Computed values

1. La3GeSe2 (space group Immm), neutral interstitial lanthanum, 30-atom supercell, elemental reference states: r2SCAN E_form 3.97 eV
2. ordered Sn0.25Ge0.6875Si0.0625 (space group P3m1), neutral missing germanium atom (site 1 of 11), 48-atom supercell, elemental reference states: BEEF-vdW (remark: doubtful: it includes the strain energy of another functional's geometry) E_form 1.83 eV
3. FePt6Cu (space group Fm-3m), neutral Fe-on-Cu antisite, 32-atom cell, from the pure elements: TM (remark: not the ground state; doubtful: it includes the strain energy of another functional's geometry) E_form -0.58 eV
4. TiPd4 (space group I4/m), neutral Ti vacancy, 30-atom cell, Pd-rich: r2SCAN E_form 0.77 eV
5. Pt2Pd4B (space group Fddd), neutral missing boron atom, 28-atom supercell, elemental reference states: HSE06 (remark: doubtful: it includes the strain energy of another functional's geometry) E_form 2.24 eV
6. ordered Sc0.5Ga0.5N (space group C2/m), neutral missing gallium atom, 32-atom supercell, elemental reference states: rev-vdW-DF2 (remark: doubtful: it includes the strain energy of another functional's geometry) E_form 4.91 eV
7. Sr2SnGe2 (space group P4/mbm), neutral Ge vacancy, 30-atom cell, from the pure elements: PET-MAD-S 1.6 (machine-learned potential) E_form 0.51 eV
8. V2AlN (space group R-3m), neutral vanadium-on-aluminum antisite, 28-atom supercell, elemental reference states: rMS-RPBEl (remark: doubtful: it includes the strain energy of another functional's geometry) E_form -0.36 eV
9. VW5N6 (space group P-6m2), neutral missing tungsten atom (site 3 of 3), 48-atom supercell, elemental reference states: MACE-MPA-0 (machine-learned potential) E_form 0.07 eV
10. La7RuPt4 (space group Cm), neutral missing lanthanum atom (site 1 of 7), 36-atom supercell, elemental reference states: PET-MAD-S 1.6 (machine-learned potential) E_form 2.21 eV
11. Ga8P3As2Sb3 (space group P3m1), neutral interstitial phosphorus, 48-atom supercell, elemental reference states: HSE06 (remark: doubtful: it includes the strain energy of another functional's geometry) E_form 2.25 eV
12. VTaC2 (space group P3), neutral missing tantalum atom (site 1 of 3), 36-atom supercell, elemental reference states: PBEsol E_form 7.43 eV
13. AuCoO2 (space group R-3m), neutral gold-on-cobalt antisite, 28-atom supercell, elemental reference states: r2SCAN+rVV10 E_form 5.98 eV
14. NbWGeSi3 (space group P4mm), neutral missing germanium atom, 24-atom supercell, elemental reference states: SevenNet-0 (machine-learned potential) E_form 0.99 eV
15. In3Ga2Al3As8 (space group Cm), neutral missing aluminum atom (site 3 of 3), 48-atom supercell, elemental reference states: SCAN+rVV10 (remark: doubtful: it includes the strain energy of another functional's geometry) E_form 3.41 eV
16. BaSn2Ge2 (space group I4/mmm), neutral germanium-on-tin antisite, 25-atom supercell, elemental reference states: r2SCAN+SOC (remark: doubtful: it includes the strain energy of another functional's geometry) E_form 0.20 eV
17. Rb2CuBr3 (space group Pnma), neutral interstitial copper, 48-atom supercell, elemental reference states: LDA (remark: doubtful: it includes the strain energy of another functional's geometry) E_form 3.30 eV
18. Ir5In2Sn5 (space group I4mm), neutral missing tin atom (site 1 of 2), 36-atom supercell, elemental reference states: PBEsol E_form 3.26 eV
19. CaYAuAg (space group F-43m), neutral Ag-on-Au antisite, 32-atom cell, from the pure elements: BLYP (remark: doubtful: it includes the strain energy of another functional's geometry) E_form 1.16 eV
20. Cd4Zn4S7Te (space group Pm), neutral tellurium-on-cadmium antisite (site 4 of 4), 32-atom supercell, elemental reference states: BEEF-vdW (remark: doubtful: it includes the strain energy of another functional's geometry) E_form 3.11 eV
21. Ca2ZnGa4Al3 (space group P-4m2), neutral interstitial gallium, 30-atom supercell, elemental reference states: r2SCAN+D3(BJ)-ATM (remark: doubtful: it includes the strain energy of another functional's geometry) E_form 2.29 eV
22. MgLaPd2 (space group R-3m), neutral missing lanthanum atom, 64-atom supercell, elemental reference states: r2SCAN+SOC (remark: doubtful: it includes the strain energy of another functional's geometry) E_form 3.90 eV
23. TiPdCuIn (space group F-43m), neutral Ti-on-Cu antisite, 32-atom cell, from the pure elements: r2SCAN E_form 0.24 eV
24. YInSnBr6 (space group P312), neutral missing bromine atom, 27-atom supercell, elemental reference states: MACE-MPA-0 (machine-learned potential) E_form 2.30 eV